| formula | symmetry | case | method | remark | E_form [eV] |
|---|---|---|---|---|---|
| ordered Ta0.5Nb0.5W3 | Cmmm | W_Ta^0 defect, relative to the pure elements, supercell of 32 atoms | r²SCAN | - | 0.2 |
| Fe2Y3Ge7 | P2/m | V_Fe^0 defect, relative to the pure elements, supercell of 24 atoms | HSE | doubtful: it includes the strain energy of another functional's geometry | -0.6 |
| MoPdP2 | P63/mmc | P_i^0 defect, relative to the pure elements, supercell of 32 atoms | r²SCAN+rVV10 | doubtful: it includes the strain energy of another functional's geometry | 2.7 |
| MgCa5 | P-6m2 | H_i^0 defect, 24-atom supercell, Mg-rich conditions | SevenNet-l3i5 (machine-learned potential) | - | -1.1 |
| ordered In0.625Ga0.375Se0.875S0.125 | P1 | In_i^0 defect, relative to the pure elements, supercell of 32 atoms | vdW-DF3-opt1 | doubtful: it includes the strain energy of another functional's geometry | 1.1 |
| ThP2S6 | P42/m | neutral P vacancy, 36-atom cell, from the pure elements | r²SCAN | - | 3.3 |
| ordered In0.75Ga0.125Al0.125N | Cm | V_In^0 defect (site 6 of 6), relative to the pure elements, supercell of 32 atoms | r²SCAN | - | 6.4 |
| HgSn3Pb2Te6 | P-1 | V_Sn^0 defect (site 1 of 2), relative to the pure elements, supercell of 36 atoms | LDA | - | 0.8 |
| Ga2In5P6As | R3m | As_Ga^0 defect (next to 1 As and 3 P), relative to the pure elements, supercell of 42 atoms | MACE-MPA-0+D3(BJ) (machine-learned potential) | - | 1.7 |
| AlInMg | I4mm | V_In^0 defect, relative to the pure elements, supercell of 27 atoms | HSE | doubtful: it includes the strain energy of another functional's geometry | 0.5 |
| HgMnSe2 | P63/mmc | V_Hg^0 defect, relative to the pure elements, supercell of 32 atoms | mBEEF | doubtful: it includes the strain energy of another functional's geometry | 0.0 |
| CuKS | P63/mmc | Cu_i^0 defect, relative to the pure elements, supercell of 24 atoms | HSE | doubtful: it includes the strain energy of another functional's geometry | 3.0 |
| Mo4TaN5 | Amm2 | V_N^0 defect (site 2 of 5), relative to the pure elements, supercell of 50 atoms | r²SCAN | - | 0.2 |
| InSrP | P3m1 | V_P^0 defect, relative to the pure elements, supercell of 27 atoms | HSE | doubtful: it includes the strain energy of another functional's geometry | 2.8 |
| GeBrAt | P3m1 | V_Ge^0 defect, relative to the pure elements, supercell of 27 atoms | LDA | doubtful | 1.7 |
| Ga2NAs | R3m | V_As^0 defect, relative to the pure elements, supercell of 28 atoms | r²SCAN | - | 0.6 |
| Ni3CuAl4 | Pmmm | neutral Al vacancy (next to 4 Cu and 4 Ni), 32-atom cell, from the pure elements | HSE | doubtful: it includes the strain energy of another functional's geometry | 1.9 |
| TaNb2MoCo12 | I4mm | neutral Ta-on-Co antisite (site 1 of 4), 32-atom cell, from the pure elements | r²SCAN | - | 1.1 |
| AsP | P3m1 | V_As^0 defect, 36-atom supercell, As-rich conditions | r²SCAN+D3(BJ) | - | 2.2 |
| AlIn2P2As | P3m1 | V_In^0 defect (site 1 of 4), relative to the pure elements, supercell of 48 atoms | PET-OMat-S+D3(BJ) (machine-learned potential) | - | 2.7 |
| AlMoTi2C2 | P63mc | Al_Ti^0 defect (3-fold site), relative to the pure elements, supercell of 48 atoms | r²SCAN+SOC | doubtful: it includes the strain energy of another functional's geometry | 1.9 |
| Ga2FeZr6 | P-62m | N_i^0 defect, relative to the pure elements, supercell of 27 atoms | r²SCAN-L | doubtful: it includes the strain energy of another functional's geometry | -2.7 |
| Pd2AuAgSn4 | P2/m | neutral Au-on-Sn antisite (next to 1 Ag, 2 Au and 3 Pd), 32-atom cell, from the pure elements | GGA-PBEsol | - | 1.1 |
| YRh4CuGa2 | P4/mmm | neutral Rh-on-Ga antisite (8-fold site), 32-atom cell, from the pure elements | HSE | doubtful: it includes the strain energy of another functional's geometry | 4.0 |
| ZnTi4N2 | Cmcm | V_Ti^0 defect (4-fold site), relative to the pure elements, supercell of 42 atoms | SG4 | doubtful: it includes the strain energy of another functional's geometry | 5.2 |
| AgCd3PS6 | Cc | neutral Ag-on-P antisite, 44-atom cell, from the pure elements | WC | doubtful: it includes the strain energy of another functional's geometry | 3.1 |
| Ga6Sr | P4/mmm | V_Ga^0 defect (5-fold site), 28-atom supercell, Ga-rich conditions | r²SCAN | doubtful: it includes the strain energy of another functional's geometry | 1.0 |
| Sc4AsTe4 | C2/m | V_Sc^0 defect (next to 2 As and 4 Te), relative to the pure elements, supercell of 27 atoms | r²SCAN | - | 2.8 |
| Sn2GeSi | P63mc | neutral Sn vacancy (next to 1 Ge and 3 Sn), 32-atom cell, from the pure elements | LDA | doubtful: it includes the strain energy of another functional's geometry | 0.9 |
| Sn2TaBa3O9 | P2/m | V_O^0 defect (site 4 of 4), relative to the pure elements, supercell of 30 atoms | HSE | doubtful: it includes the strain energy of another functional's geometry | 2.5 |
| Ga7PdY2 | P-4m2 | V_Ga^0 defect (site 5 of 5), relative to the pure elements, supercell of 30 atoms | MACE-MPA-0 (machine-learned potential) | doubtful: a label or description may not fit the structure that was computed | -0.1 |
| SnLa2I2 | P-3m1 | Ar_i^0 defect, relative to the pure elements, supercell of 35 atoms | SevenNet-0+D3(BJ) (machine-learned potential) | doubtful: it relaxed to a cell whose proportions differ from the given one's by over 8% | 0.2 |